LAK on r²SCAN geometries run on a-In-Zn-O (cation ratio In:Zn = 1:5), Zn atom (bonded to 4 O; 2.85 Å from the defect) at two interstitial H from a split H2 (charge 0; as one H on metal and a hydroxyl; the metals nearest to either H are Zn at 1.6 Å, Zn at 2.4 Å, Zn at 2.5 Å, In at 2.6 Å and In at 2.7 Å) (remark: such values missed their lab check; a learned potential made the glass; includes a lasting rearrangement of the glass) finished: electric quadrupole interaction constant C_Q(⁶⁷Zn) = 9.9 MHz